Simulation summary

formula  space group  case  theory  remark  result  lab value
Ag$_{10}$SbPS$_8$  Cm, monoclinic  -  SCAN  doubtful: it includes the strain energy of another functional's geometry  formation energy -0.1 eV atom⁻¹  -
TaNbSb2  Imm2  (100) surface, 7.4 Å film  PBEsol  -  E$_{surf}$ 1.9 J m⁻²  -
CsCl-type TlI  Pm-3m  (110) surface, 5.9 Å film  r²SCAN  -  theoretical band gap 2.4 eV  bulk TlI (Cmcm): band gap 2.8 eV
LaTe$_3$  -  2D sheet  r²SCAN  -  DOS near E$_F$ (about ±0.4 eV) 0.854 states/eV per atom  -
GeSb$_2$Te$_4$  R3m, rhombohedral  2D sheet, number of layers: 1  optB88-vdW  doubtful  electron affinity 4.4 eV  -
ordered Sn$_{0.5}$Ge$_{0.5}$  P6$_3$/mmc, hexagonal  -  PET-OMat-S (machine-learned potential)  -  formation energy 0.2 eV atom⁻¹  -
ordered Ge$_{0.5}$Si$_{0.5}$O$_2$  P2$_1$/c, monoclinic  -  HSEsol  -  theoretical direct band gap 4.642 eV  -
ordered Sr$_{0.25}$Ca$_{0.75}$O  C2/m, monoclinic  (010)-oriented surface, 8.6-Å-thick slab  optB88-vdW  doubtful: it includes the strain energy of another functional's geometry  E$_{surf}$ 1.7 J m⁻²  -
ZrPCl  P3m1, trigonal  2D sheet, 3L  LDA  doubtful  electron affinity 3.9 eV  -
ordered FeSe$_{0.25}$S$_{0.75}$  -  2D sheet  PBEsol  -  mean nearest-neighbor separation 2.159 Å; thickness excluding van der Waals radii 2.597 Å; unit-cell parameter a 5.042 Å; mean interatomic distance between sulfur and its 4 nearest neighbouring atoms 2.142 Å; mean interatomic distance between selenium and its 4 nearest neighbouring atoms 2.284 Å  -
ordered Ga$_{0.5}$Al$_{0.5}$Bi  P$\bar{4}$m2, tetragonal  -  PBE  -  unit-cell parameter a 4.566 Å; unit-cell edge length c 6.421 Å  -
GeSb$_2$SeTe$_3$  -  neutral $\mathrm{Se_{Sb}}$ center (site 1 of 2) in a sheet, 28 atoms per supercell  PBE  doubtful  vacuum work function 4.9 eV  -
AlGaIn₂N₄ (010)  Cm  5.0 Å slab  AM05  -  ionisation energy 5.1 eV  -
CuPt-ordered InP$_{0.5}$As$_{0.5}$  -  (11$\bar{2}$0)-oriented surface, 8.5-Å-thick slab  SCAN  -  electron affinity 4.0 eV  -
β-Co  -  neutral $\mathrm{v_{Co}}$ center, 27 atoms per supercell  PBE  -  DOS near E$_F$ (about ±0.4 eV) 1.123 states/eV per atom; near-E$_F$ spin polarization -66.24 %; total spin magnetic moment of the cell 42.91 μB; maximum atom-resolved spin moment 1.700 μB  -
ordered W$_{0.5}$Mo$_{0.5}$N  Pmm2, orthorhombic  $\mathrm{Sb_{W}}$ center, 25% Sb doping  TPSS  -  DOS near E$_F$ (about ±0.4 eV) 0.457 states/eV per atom  -